Calculated properties

- Heusler MgNi$_2$In (110), no spin: r²SCAN E$_{surf}$ 1.25 J m-2
- trigonal MoRh$_2$Pt$_6$ (P$\bar{3}$1m, No. 162): r²SCAN modulus of rigidity 101 GPa, Young's modulus 271 GPa